Simulation summary

GaVO4 (F-43m)
functional: PET-OMat-S+D3(BJ) (machine-learned potential)
remark: without LO-TO splitting
top zone-centre optical mode: 1000 cm-1